Simulation summary

- surface reaction CH(ads) → C(ads) + H(ads) on Ir(111) with CH preadsorbed at a coverage of 7.8 nm⁻², slab area 1.03 × 10⁻¹⁴ cm² per cell: optB88-vdW//rev-vdW-DF2 (remark: not checked against measurements) energy of reaction with all species adsorbed separately 0.89 eV
- gas-phase reaction [CdF2]2 → 2 CdF2: ωB97M(2)//PBE0-D3(BJ) (remark: not checked against measurements) ΔH_diss(298 K) 138.1 kJ/mol
- bare Ru(0001), band of the antisymmetric deformation of CH3 bonded to N (mixed with the umbrella of CH3 bonded to N; the higher in wavenumber of 2 such; 15 modes per cell) at the reacting site after the step Hf(NMe2)4 → Hf(NMe2)3* + NMe2*, 1.0 nm² cell: r2SCAN+rVV10 (remark: such values missed their lab check in r2SCAN+rVV10; the product may have lower forms) intensity-weighted mean harmonic frequency 1475 cm^-1, harmonic freq. (deuterated, H → D) 1066 cm^-1
- amorphous InGaZnO₄ cooled from the melt at 3 K/ps, Ga atom (bonded to 4 O at 1.84 to 1.87 Å), quenched sample no. 1, free of defects: r2SCAN with semicore states (remark: such values missed their lab check; a learned potential made the glass) gallium-71 quadrupolar coupling C_Q 27.4 MHz
- β-Si₃N₄(0001) with 6.0 × 10^14 cm⁻² NH₂ and 6.0 × 10^14 cm⁻² NH, etch step (*N)2(*NH)Si(NH2) + HF(g) → (*N)(*NH)SiF(NH2) + *NH (HF breaking the Si-N back bond (to *N)), periodic surface cell, 1.50 nm² in area: ωB97M-V//r2SCAN+rVV10 with a CCSD(T) cluster correction (remark: r2SCAN+rVV10 missed its lab check on barriers; a higher saddle may lie on the way) activation energy from the adsorbed state 1.93 eV, transition-state energy relative to the separated reactants 1.30 eV
- CCCHCC* → CHCC* + C2* on Al/Ni-terminated NiAl(110): RPBE//rev-vdW-DF2 (remark: not checked against measurements) energy of reaction with all species adsorbed separately 0.55 eV
- H-passivated Si(100)-2×1 surface made up of H–Si–Si–H dimers, band of the antisymmetric C-H stretch of CH3 bonded to O (the higher in wavenumber of 2 such; 2 modes per cell) at the reacting site after the step Si-H* + Si(nPr)(OMe)3 → Si-Si(nPr)(OMe)2* + MeOH, computational cell 1.2 nm² in area: DFT-PBEsol (remark: not checked against measurements; the product may have lower forms; rough, from few k-points) in-plane infrared intensity I_x + I_y per cell 56 km/mol
- Ta adatom on a free-standing 1T-PtSe₂ monolayer containing a single top-layer Se vacancy: RPBE on r2SCAN+rVV10 geometries (remark: the same calculation in r2SCAN+rVV10 missed its lab check; may not be converged) E_TS (through-sheet penetration, free atom = 0) -3.43 eV
- zincblende Si₀.₅Ge₀.₅ [F4̄3m], S_Si, ordered phase of the alloy, minimum-energy defect configuration at each q: DD-r2SCAN (remark: not checked against measurements) one third of the trace of the isotropic elastic dipole tensor, Tr(P)/3, in the +1 charge state with the Fermi energy at the valence-band edge (positive if the defect expands the lattice) 2.4 eV
- In₂O₃ in the amorphous phase, O atom (bonded to 3 In; 3.70 Å from the defect) at interstitial H (charge -1; as H on metal; nearest metals In at 1.8 Å, In at 2.0 Å, In at 3.1 Å, In at 3.4 Å and In at 3.4 Å): LAK on r2SCAN geometries (remark: such values missed their lab check; a learned potential made the glass; usually not the lowest form at this charge; includes a lasting rearrangement of the glass) ¹⁷O NMR quadrupolar coupling parameter C_Q 3.43 MHz
- α-cristobalite SiO2(101) with 4.9 single silanols per nm², etch step (*O)2Si(OH)2 + H3PO4(g) → (*O)Si(OH)2(OPO(OH)2) + *OH (H3PO4 breaking the Si-O back bond; once the site has reacted with 1 H2O), 1.63 nm² cell: transition-state theory on ωB97M-V//r2SCAN+rVV10 with a CCSD(T) cluster correction (remark: r2SCAN+rVV10 missed its lab check on barriers; a higher saddle may lie on the way; the saddle may be that of another motion) log10 of the rate per empty site in s⁻¹ for gas-phase reactant at 1 Torr crossing the barrier at 600 °C -1.0, log10(k/s⁻¹) from the adsorbed state at 25 °C -10.7, log10(k/s⁻¹) from the adsorbed state at 250 °C -1.0, log10(k/s⁻¹) from the adsorbed state at 600 °C 4.1
- gaseous TaF(OH)⁻, anion of: fluoro(hydroxo)tantalum: ωB97M-V//ωB97X-D3(BJ) (remark: a ground state's spin is unsure) multiplicity of the electronic ground state 3
- cluster of 2 Ir atoms on a single layer of 1T-PtSe₂, lowest-energy structure found, unreacted with the surface: DFT-PBEsol (remark: the same calculation in r2SCAN+rVV10 missed its lab check; rests on an intact structure that is metastable against reacting with the surface; a cluster reacted with the surface in this method; the flat form isn't level) cluster binding energy per atom vs. separated adatoms on the surface (positive = bound) 0.73 eV, reaction energy for cluster(N) → cluster(N−1) + isolated adatom, all adsorbed 1.45 eV, energy per atom relative to the bulk metal 3.89 eV, E_bind per atom, free-atom reference (positive = stable) 4.49 eV
- the reactant complex of the gas-phase protolysis MoCl5 + (CH3)3CNH2 → Mo((CH3)3CNH)Cl4 + HCl, doublet: PBE0-D3(BJ)//ωB97X-D3(BJ) (remark: not checked against measurements) enthalpy minus the summed enthalpies of the isolated reactants, all at 298 K -114.5 kJ/mol
- interstitial H in amorphous In-Ga oxide (In:Ga = 1:1): DFT-r2SCAN (remark: a learned potential made the glass; probably too shallow; leaves out levels buried in the valence band) standard deviation across sites of the occupied Kohn–Sham hydrogen level, in the -1 charge state 0.20 eV
- isolated neutral Ca–Au atom pair, most stable electronic state found: scalar-relativistic r2SCAN highest occupied orbital eigenvalue ε_H at 0.7 Å -2.83 eV, highest occupied orbital eigenvalue ε_H at 0.8 Å -2.66 eV, highest occupied orbital eigenvalue ε_H at 0.9 Å -2.72 eV, highest occupied orbital eigenvalue ε_H at 1 Å -2.82 eV, highest occupied orbital eigenvalue ε_H at 1.1 Å -2.85 eV, highest occupied orbital eigenvalue ε_H at 1.2 Å -2.82 eV
- (Ga, Nb) co-doped monoclinic ZrO₂ (P21/c) with 3.12% Ga and 3.12% Nb on the cation sites, stress-free, Zr₃₀GaNbO₆₄ SQS supercell, one configuration: DFT-PBEsol (remark: not checked against measurements) mean optical dielectric constant 5.35
- 25 cation% Zr-substituted m-phase HfO₂ (P21/c) with sequential dopant filling of contiguous cation layers stacked along the a direction of the polar phase, variable-cell relaxation to zero stress, Hf₂₄Zr₈O₆₄ supercell: DFT-HSE06 (remark: not checked against measurements) mean optical dielectric constant 4.33
- a Ga dangling bond (backed by two As and one O) near the interface of Al2O3 on cation-terminated In0.5Ga0.5As(001), 0.3 Å into the In0.5Ga0.5As from interface 2, the lower cation-terminated (001) face of In0.5Ga0.5As against Al2O3, Fermi level at the VBM of In0.5Ga0.5As, against H2 molecules: HISS (remark: one site in one model; not checked against measurements) formation energy in charge state +1, referenced to the H-passivated site -0.51 eV, formation energy in charge state 0, referenced to the H-passivated site 0.88 eV
- the first transition state in the aqueous cleavage of the Si-O bond of Si(OSiH3)(OH)F-OSiH3 (a cluster model of SiO2) by water (helped by H3PO4), 3 further explicit waters, etchant at 1 mol/L, associative path; at this point: Si-O forms: B3LYP-D4/C-PCM Si–O_LG distance (LG: leaving group) 1.639 Å, imag. freq. (abs. value) 135 cm^-1, length of the partially formed Si-O bond 2.324 Å, angle between the incoming and leaving groups at the reaction center 80 deg
- the reactant complex of the gas-phase oxidative addition CuCp + NH3 → CuH(NH2)Cp, singlet: ωB97X-D3(BJ) S_rel (298 K, 1 bar, separated reactants as zero) -123.5 J/(mol K), Hirshfeld fragment charge (first reactant) -0.19 e
- HfSiO₄ glass, reaction Si-O + H2 → Si-H + H-O of one molecule with one Si-O bond, site selected as typical, Si–O distance 1.62 Å, first shell of 4 O for the attacked Si and 2 Si for the leaving O, Si–O–Si = 133°: r2SCAN+rVV10 (remark: barely checked against measurements; a learned potential made the glass; probably about 0.2 eV too low, to judge by coupled cluster on molecules; the search is unsure in glasses with a metal) transition state energy E_TS (referenced to the free gas and pristine glass) 2.56 eV, energy barrier relative to the most stable pre-reaction complex at the bond 2.64 eV
- the Σ53 (950)[001] symmetric tilt grain boundary in bcc Ta: DFT-r2SCAN (remark: not checked against measurements; may depend on the cell's size) W_sep (to plain, relaxed crystal faces) 3.92 J/m²
- TiH(NH₂)Cl/TiN(100) with mixed N/Ti termination: rev-vdW-DF2 Ti-H bond length of the adsorbed species 1.80 Å, Ti-N bond length of the adsorbed species 2.02 Å, longest N-H bond length in the adsorbate 1.03 Å